DFT results

At the optB88-vdW//r²SCAN+rVV10 level, the reaction [C4H9S]* + Y(MeCp)3 → MeCp* + [C4H9S]Y(MeCp)2 (Y(MeCp)3 = tris(methylcyclopentadienyl)yttrium) at a full inhibitor layer of butanethiol (bound by BuSH + OH* → C4H9S* + H2O; 3.3 per nm²), less one molecule per cell, on amorphous HfO2 with 6.7×10¹⁴ OH/cm² (slab cell with a surface area of 1.19 nm²) (remark: not checked against measurements; from a constrained structure, not a true saddle; one patch of a glass that a learned potential made; the constraint may raise the top; the products lie above the transition state) shows an E_TS − E(separated reactants) of 0.63 eV.
At the transition-state theory on r²SCAN+rVV10 level, tetraisopropoxohafnium adsorbed on TiN(111) with θ(O) = 1 at the next N sites and θ(H) = 1/3 on top of the O (slab cell with a surface area of 1.62 nm²) (remark: not checked against measurements) shows an activation energy for molecular desorption from the Arrhenius equation at 250 °C of 2.90 eV, a log10 of the desorption prefactor of the molecularly adsorbed species in s⁻¹ at 250 °C of 22.5, a log10 of the first-order rate constant for molecular desorption in s⁻¹ at 150 °C of -12.1, a log10 of the first-order rate constant for molecular desorption in s⁻¹ at 250 °C of -5.5, a log10 of the first-order rate constant for molecular desorption in s⁻¹ at 350 °C of -1.0 and a log10 of the first-order rate constant for molecular desorption in s⁻¹ at 450 °C of 2.2.
At the transition-state theory on r²SCAN+rVV10 level, MoCl5 adsorbed on a full inhibitor layer of octylphosphonic acid (bound by OctPO3H2 → PC8H18O3* + ½ H2; 5.4 per nm²), less one molecule per cell, on clean W(110) (A = 1.48 nm², P = 10 Pa) (remark: not checked against measurements; the adsorbed precursor is ionized, so this holds only at about one per cell; the reference layer relaxed to a lower form; with estimated vibrations) shows a log10 of the equilibrium fractional coverage of the molecular (non-dissociated) precursor state at 400 °C, ignoring its reactions of -1.8.
According to rev-vdW-DF2//r²SCAN+rVV10, the reaction Co(CO)2* + H2 → Co(CO)(H2)* + CO on amorphous SiO2 carrying chemisorbed O-Co(CO)2* (from CoCp(CO)2 + O-H*, CpH eliminated), 4.1 OH per nm² (slab cell with a surface area of 1.45 nm²) (remark: not checked against measurements; one patch of a glass that a learned potential made; the precursor's own reaction is doubtful; the slab has a lower form) has a reaction energy before product desorption, relative to the separated reactants of 1.24 eV, a net reaction energy with reactants and products at infinite separation of 1.44 eV and an energy cost of desorbing the volatile by-product of 0.20 eV.
At the transition-state theory on optB88-vdW//r²SCAN+rVV10 level, the reaction Ru(acac)2(CO)2 → C12H13O6Ru* + H* (by C-H scission; Ru(acac)2(CO)2 = bis(acetylacetonato)dicarbonylruthenium) on clean Cu(111) (A = 1.48 nm², P = 10 Pa) (remark: r2SCAN+rVV10 missed its lab check on sticking probabilities; assumes that the H is carried off; the adsorbed molecule has a nearly broken bond; with estimated vibrations) shows a log10 of net reaction events per site per second at 150 °C, disregarding competing reactions of -7.0, a log10 of net reaction events per site per second at 250 °C, disregarding competing reactions of -4.7, a log10 of net reaction events per site per second at 350 °C, disregarding competing reactions of -4.2 and a log10 of net reaction events per site per second at 450 °C, disregarding competing reactions of -3.9.
According to rev-vdW-DF2//r²SCAN+rVV10, the reaction C2H5S* → C2H5* + S* at a full inhibitor layer of diethyl disulfide (bound by Et2S2 → 2 C2H5S*; 2.5 per nm²) on bare Ru(0001) (1.57 nm² cell) (remark: r2SCAN+rVV10 missed its lab check on layers' densities and losses) has an energy barrier to reaction of 0.50 eV.
According to transition-state theory on HSE06-D3(BJ)//r²SCAN+rVV10, the reaction MoOF3* + H2 → MoHF3(OH)* on amorphous Al2O3 surface of 7.2 OH/nm² carrying the O-MoOF3* product of the MoOF4 step O-H* + MoOF4 → O-MoOF3* + HF (A = 1.11 nm², P = 10 Pa) (remark: not checked against measurements; a lower path may exist; one patch of a glass that a learned potential made; the product can fall back, so it assumes a further step that takes 1 s; the slab has a lower form; with estimated vibrations) has a log10 of net reaction events per site per second at 150 °C, disregarding competing reactions of -23.6, a log10 of net reaction events per site per second at 250 °C, disregarding competing reactions of -21.1, a log10 of net reaction events per site per second at 350 °C, disregarding competing reactions of -19.6 and a log10 of net reaction events per site per second at 450 °C, disregarding competing reactions of -18.5.
At the optB88-vdW//r²SCAN+rVV10 level, the reaction C6H6N* + H2O → aniline + OH* at a full inhibitor layer of aniline (bound by aniline → C6H6N* + H*; 4.5 per nm²) on clean (001) surface of C54-TiSi2 (slab cell with a surface area of 1.57 nm²) (remark: r2SCAN+rVV10 missed its lab check on layers' densities and losses; the slab has a lower form) shows a reaction energy before product desorption, relative to the separated reactants of -0.72 eV, a net reaction energy with reactants and products at infinite separation of 0.99 eV and an energy cost of desorbing the volatile by-product of 1.71 eV.
According to transition-state theory on r²SCAN+rVV10, the reaction Si-H* + HfCl4 → Si-HfCl3* + HCl on H-terminated Si(110) (one H per top-layer Si atom) (A = 1.25 nm², P = 10 Pa) (remark: this method missed its lab check on sticking probabilities; with estimated vibrations) has a log10 of net reaction events per site per second at 150 °C, disregarding competing reactions of -21.9, a log10 of net reaction events per site per second at 250 °C, disregarding competing reactions of -17.8, a log10 of net reaction events per site per second at 350 °C, disregarding competing reactions of -15.0 and a log10 of net reaction events per site per second at 450 °C, disregarding competing reactions of -12.9.
At the r²SCAN+rVV10 level, tricarbonyl(2,3-dimethylbutadiene)ruthenium adsorbed on wurtzite ZnO(0001) surface hydroxylated with 5.6 OH/nm² at bridging sites (slab cell with a surface area of 1.08 nm²) (remark: a lower, reacted state exists; the polar slab has an unscreened field) shows a closest H···Zn contact, H of the molecule to Zn of the surface of 2.58 angstrom and a net charge of the adsorbed molecule by Bader charge analysis of -0.04 e.
At the optB88-vdW//r²SCAN+rVV10 level, the reaction MoO2Cl2 → MoO2Cl* + Cl* at a full inhibitor layer of pinacolborane (bound by HBpin → BC6H12O2* + ½ H2; 2.6 per nm²), less one molecule per cell, on bare Mo(110) (1.54 nm² cell) (remark: not checked against measurements) shows a reaction energy before product desorption, relative to the separated reactants of -5.30 eV.
At the rev-vdW-DF2//r²SCAN+rVV10 level, the reaction MoO2Cl2 → MoO2Cl* + Cl* on hydroxylated (0001) surface of hexagonal La2O3 with 10.0 OH groups per nm² (slab cell with a surface area of 1.20 nm²) (remark: r2SCAN+rVV10 missed its lab check on barriers; a higher saddle may lie on the way; an unconfirmed saddle; includes a surface proton's move; other bonds change too; the slab has a lower form; the surface has many forms, and lower ones may exist) shows an activation barrier relative to the adsorbed state of 0.10 eV.
According to r²SCAN+rVV10, the reaction [C2H5O]* + MoO2Cl2 → Cl* + [C2H5O]MoO2Cl at a full inhibitor layer of ethanol (bound by EtOH + OH* → C2H5O* + H2O; 3.4 per nm²) on amorphous MoO3 with 4.1 OH per nm² (a model of molybdenum's native oxide) (1.46 nm² cell) (remark: not checked against measurements; a structure isn't fully relaxed; from a constrained structure, not a true saddle; one patch of a glass that a learned potential made) has an E_TS − E(separated reactants) of -0.43 eV and an activation barrier relative to the adsorbed state of 0.42 eV.
According to ωB97M-V//r²SCAN+rVV10, the reaction Ru(PhEt)(Et-chd·H)* + H2 → RuH(PhEt)(Et-chd·H)* + H* (with that H on an atom that held the fragment) on hydroxylated monoclinic ZrO2(-111), with 4.5 bridging OH per nm², carrying the product of O-H* + Ru(PhEt)(Et-chd) → O-Ru(PhEt)(Et-chd·H)* (1.33 nm² cell) (remark: not checked against measurements; a higher saddle may lie on the way; a lower path may exist; an unconfirmed saddle; the reference surface relaxed to a lower form; the surface rearranged as it relaxed) has an E_TS − E(separated reactants) of 1.08 eV.
According to rev-vdW-DF2//r²SCAN+rVV10, an inhibitor layer of trimethoxy(propyl)silane (bound by Si(nPr)(OMe)3 + H* → SiC5H13O2* + CH4O) on wurtzite CoO(0001) with 5.7 bridging OH per nm² (a model of cobalt's native oxide) (1.40 nm² cell) (remark: r2SCAN+rVV10 missed its lab check on layers' densities and losses; this method nearly closes the oxide's gap) has a reaction energy per additional molecule on increasing the coverage from 0 to 0.7 nm⁻² of -0.78 eV.
According to r²SCAN+rVV10, the reaction N-H* + Hf(NMe2)4 → N-Hf(NMe2)3* + HNMe2 (Hf(NMe2)4 = tetrakis(dimethylamido)hafnium) on θ-TaN(0001), with a full layer of NH in the places of the next N (0.89 nm² cell) (remark: this method missed its lab check on barriers; crowded by its periodic images; its electronic state is in doubt) has an E_TS − E(separated reactants) of -0.31 eV.
According to rev-vdW-DF2//r²SCAN+rVV10, the reaction N-[C6H12BO2]* + HfCl4 → N-HfCl3* + [C6H12BO2]Cl at a full inhibitor layer of pinacolborane (bound by HBpin + H* → BC6H12O2* + H2; 1.7 per nm²) on amorphous Si3N4 with surface densities of 4.3 NH2 and 4.3 NH per nm² (slab cell with a surface area of 1.16 nm²) (remark: not checked against measurements; an unconfirmed saddle; its edge-sharing tetrahedra may be unusually reactive; one patch of a glass that a learned potential made; the slab has a lower form) has an E_TS − E(separated reactants) of 0.36 eV and an activation barrier relative to the adsorbed state of 1.67 eV.
At the transition-state theory on r²SCAN+rVV10 (no better than guessing on published processes) level, the initial uptake of tetrakis(tert-butoxo)hafnium with no inhibitor on pristine NiAl(110) against an amorphous HfO2 surface carrying 6.7 OH groups per nm² (under 10 Pa of precursor) (remark: this method missed its lab check on sticking probabilities; first steps on ideal surfaces, not a film's selectivity; one patch of a glass that a learned potential made; this approach missed its lab check on selectivity; uptake on NiAl(110) may be too high) shows a base-10 logarithm of the NiAl(110)-to-HfO2 uptake rate ratio at 150 °C of 0.0, a base-10 logarithm of the NiAl(110)-to-HfO2 uptake rate ratio at 250 °C of -0.7 and a base-10 logarithm of the NiAl(110)-to-HfO2 uptake rate ratio at 350 °C of -2.3.
According to transition-state theory on HSE06-D3(BJ)//r²SCAN+rVV10, HfCl4 adsorbed on a full inhibitor layer of 3-hexyne (bound by hexyne + H* → C6H11*; 2.7 per nm²), less one molecule per cell, on amorphous WO3 with 4.1 × 10¹⁴ OH/cm² (model of W native oxide) (A = 1.46 nm², P = 10 Pa) (remark: not checked against measurements; one patch of a glass that a learned potential made; the adsorbed precursor has a lower state, perhaps behind a barrier; with estimated vibrations) has a log10 of the equilibrium fractional coverage of the molecular (non-dissociated) precursor state at 250 °C, ignoring its reactions of -4.3.
At the transition-state theory on optB88-vdW//r²SCAN+rVV10 (no better than guessing on published processes) level, the initial uptake of bis(cyclopentadienyl)ruthenium with no inhibitor on clean (0001) surface of cobalt in comparison with amorphous SiO2 bearing 4.1 OH per square nanometer (under 10 Pa of precursor) (remark: r2SCAN+rVV10 missed its lab check on sticking probabilities; first steps on ideal surfaces, not a film's selectivity; one patch of a glass that a learned potential made; the slab has a lower form; this approach missed its lab check on selectivity; uptake on Co(0001) may be too high) shows a lg of the substrate-to-substrate uptake rate ratio, Co(0001) divided by SiO2, T = 150 °C of 14.4, a lg of the substrate-to-substrate uptake rate ratio, Co(0001) divided by SiO2, T = 250 °C of 11.6 and a lg of the substrate-to-substrate uptake rate ratio, Co(0001) divided by SiO2, T = 350 °C of 9.5.
At the r²SCAN+rVV10 level, the reaction O-H* + Hf(NEtMe)4 → O-Hf(NEtMe)3* + HNEtMe (Hf(NEtMe)4 = tetrakis(ethylmethylamido)hafnium) on amorphous InGaZnO4 with 6.9×10¹⁴ OH/cm² (slab cell with a surface area of 2.33 nm²) (remark: one patch of a glass that a learned potential made; other bonds change too; the slab has a lower form) shows a bond distance of the new Hf-O bond in the final state of 2.00 angstrom.